{"compound": "B12BeC2(10-14)", "space_group": "R-3m, No. 166", "system": "half a layer of Be termination above 3 B", "method": "r2SCAN meta-GGA", "work function [eV]": 5.04}
{"compound": "palladium monotelluride(10-11)", "space_group": "R3m, No. 160", "system": "2 Te termination above 2 Pd", "method": "r2SCAN meta-GGA", "work function [eV]": 4.90}